Simulation summary

Task: estimate the PET-MAD-S 1.6 (machine-learned potential) result for InAu3Sb (Pmmn).
Answer: shear modulus (VRH average) 18.28 GPa, modulus of elasticity (Hill average) 51.23 GPa, maximum phonon frequency at Γ (simulation cell) 162.0 cm^-1, Hill-averaged Poisson ratio 0.401, longitudinal wave velocity of the polycrystalline aggregate 2.937 km s⁻¹ and aggregate shear-wave velocity VS 1.194 km s⁻¹

Q: What does LDA give for orthorhombic Y₂Se₂Te (Immm)?
A: The shear modulus (VRH average) is 26.24 GPa, the modulus of elasticity (Hill average) is 66.07 GPa, the Hill-averaged Poisson ratio is 0.259, the longitudinal wave velocity of the polycrystalline aggregate is 3.941 km s⁻¹, the aggregate shear-wave velocity VS is 2.248 km s⁻¹ and the ΘD (elastic) is 240.3 K.